Calculated properties

Na2MgInF7 [Pnma] / r2SCAN shifted to the HSE06 gap / zero-frequency electronic refractive index: 1.40 / electronic part of the relative permittivity (ε_el): 1.96 / refractive index at 589 nm: 1.41 / birefringence Δn at long wavelengths: 0.004 / birefringence Δn at 589 nm: 0.004 / Abbe number V_d: 89
Y3GeO5(OH)3 [P21/m] / r2SCAN shifted to the HSE06 gap / zero-frequency electronic refractive index: 1.83 / electronic part of the relative permittivity (ε_el): 3.37 / refractive index at 589 nm: 1.86 / birefringence Δn at long wavelengths: 0.014 / birefringence Δn at 589 nm: 0.014 / Abbe number V_d: 55
Tl2Rb2Se3 [C2/m] / r2SCAN+rVV10 / ΔE_hull: 74 meV atom⁻¹ / crystal binding energy relative to isolated atoms: 2.86 eV atom⁻¹ / mass density: 5.10 g cm⁻³ / E_form (SOC): -0.770 eV atom⁻¹
BaU4O10 [I4/mmm] / r2SCAN+U / net magnetic moment μ: 0.4 μ_B/atom